Task: estimate the rev-vdW-DF2 result for CH<sub>3</sub>C(C)CH<sub>3</sub> on the (110) surface of tungsten.
Answer: shortest C–W bond length between adsorbate and surface 2.11 angstrom and longest C–C bond in the adsorbed species 1.52 angstrom